Calculated properties

Within PBEsol, trigonal Cd3SeTe2 (P-3m1, #164) (3 GPa) is found to have a volumetric strain of -4.339 %.
Within PBEsol, A-type Lu2O3 (lattice parameters set to Y2O3 values) is found to have a lowest zone-center optical phonon frequency (negative if imaginary) of 94.56 1/cm and an average high-frequency dielectric constant of 4.359. In the lab, unstrained Lu2O3 (Ia-3) shows an electronic permittivity of 4.
Within PBEsol, cubic CoAl intermetallic (P213, #198) is found to have a lowest zone-center optical phonon frequency (negative if imaginary) of 140.8 1/cm.
A 2D sheet of ordered WS1.5Se0.5 was studied in PBEsol (remark: doubtful), where its CBM depth below vacuum equals 3.92 eV.
1T-SnSSe was studied in PBE+D3(BJ) (remark: doubtful), where its static k value equals 18.3.
Within SevenNet-l3i5+D3(BJ) (machine-learned potential), monoclinic ordered Hf0.5Ti0.5O2 (P21/m, #11) (+3.6% [010] uniaxial strain) is found to have a mean atomic volume of 10.9 Å³ per atom.
rhombohedral ordered Si0.5Ge0.5 (R-3m, #166) was studied in PBEsol, where its mean atomic volume equals 21.3 Å³ per atom.
HfZr2TiN4 (P2/m) (+1.2% biaxial strain in the (001) plane) was studied in r2SCAN, where its unit cell dimension a equals 5.551 Å, its cell parameter along the b axis equals 3.216 Å, its cell parameter along the c axis equals 5.477 Å, its crystallographic density D_x equals 8.394 g/cm³, its average distance from each atom to its closest neighbor equals 2.237 Å and its min. N–1NN distance equals 2.216 Å.